Computed values

gaseous Pt(OAc)2, name: bis(acetato)platinum by ωB97X-D3(BJ) → vibrational zero-point energy 2.852 eV
gaseous Ta(NEtMe)2⁺, triplet, rearranged, cation of: bis(ethylmethylamido)tantalum by ωB97X-D3(BJ) (remark: a ground state's spin is unsure) → vibrational zero-point energy 6.047 eV
gaseous GeCl3(NH2)⁻, doublet, anion of: aminotrichlorogermane by ωB97X-D3(BJ) → vibrational zero-point energy 0.795 eV, lowest harmonic vibrational wavenumber 74 1/cm, highest normal-mode frequency (harmonic) 3659 1/cm
gaseous RhFCl2⁺, quartet, cation of: dichlorofluororhodium by ωB97X-D3(BJ) (remark: a ground state's spin is unsure) → vibrational zero-point energy 0.129 eV
gaseous Ni(PF3)4, name: tetrakis(trifluorophosphine)nickel by ωB97X-D3(BJ) → vibrational zero-point energy 1.176 eV
gaseous SiHBr3, name: tribromosilane by ωB97X-D3(BJ) → vibrational zero-point energy 0.351 eV, lowest harmonic vibrational wavenumber 107 1/cm, highest normal-mode frequency (harmonic) 2327 1/cm
gaseous Sn(SH)4⁺, doublet, cation of: tetrakis(sulfanyl)tin by ωB97X-D3(BJ) → vibrational zero-point energy 1.050 eV
gaseous CF3CH2⁺, singlet, rearranged, cation of: 2,2,2-trifluoroethyl radical by ωB97X-D3(BJ) → vibrational zero-point energy 1.134 eV, lowest harmonic vibrational wavenumber 130 1/cm, highest normal-mode frequency (harmonic) 3050 1/cm
gaseous Co(O)H, name: hydridooxocobalt by ωB97X-D3(BJ) → vibrational zero-point energy 0.176 eV
gaseous CrOCl4, name: tetrachlorooxochromium by ωB97X-D3(BJ) → vibrational zero-point energy 0.256 eV, lowest harmonic vibrational wavenumber 54 1/cm, highest normal-mode frequency (harmonic) 1207 1/cm
gaseous AlCpH⁺, singlet, cation of: (cyclopentadienyl)hydridoaluminium by ωB97X-D3(BJ) → vibrational zero-point energy 2.516 eV
gaseous Zr(NH2)2(NMe2), name: diamido(dimethylamido)zirconium by ωB97X-D3(BJ) → vibrational zero-point energy 3.534 eV